We ran DFT-r2SCAN on trigonal EuMg2Sb2 (space group P-3m1) and found that its E_form is -0.92 eV per atom. We ran PBE0 on tetragonal Sr2HfGeO6 (space group I4/m) and found that its E_form is -2.91 eV per atom. When TiOCl (space group Pmmn) is calculated with r2SCAN+rVV10, the E_form is -2.68 eV per atom. In the lab, it shows a formation enthalpy of -180 kcal/mol (298 K). We ran r2SCANh on orthorhombic Co2Al3V5O20 (space group Cmcm) and found that its E_form is -2.52 eV per atom. When Sr4FeO5 (space group Pmn21) is calculated with r2SCAN+U, the E_form is -2.73 eV per atom. When tetragonal LiV3O4 (space group I4/mmm) is calculated with DFT-r2SCAN, the E_form is -2.43 eV per atom. When Lu3O4Cl (space group R-3m) is calculated with DFT-r2SCAN, the E_form is -3.60 eV per atom. We ran DFT-PBE on rhombohedral NaScSe2 (space group R-3m) and found that its E_form is -1.59 eV per atom. When monoclinic NaH2AsO4·H2O (space group P21/m) is calculated with r2SCAN+rVV10, the E_form is -1.36 eV per atom. We ran DFT-r2SCAN on orthorhombic Sr2CuO3 (space group Immm) and found that its E_form is -2.32 eV per atom. When hexagonal U3NbSb5 (space group P63/mcm) is calculated with DFT-r2SCAN, the E_form is -0.60 eV per atom. When orthorhombic HfV2S4 (space group Pmna) is calculated with DFT-r2SCAN, the E_form is -1.51 eV per atom. We ran r2SCAN+rVV10 on monoclinic Ra2CaBr6 (space group P21/c) and found that its E_form is -2.42 eV per atom. We ran DFT-PBE on cubic BaGe2 (space group P4332) and found that its E_form is -0.51 eV per atom. When AgAu3Sn (space group P213) is calculated with DFT-r2SCAN, the E_form is 0.05 eV per atom. We ran r2SCAN+rVV10 on tetragonal NaFeAs (space group P4/nmm) and found that its E_form is -0.40 eV per atom.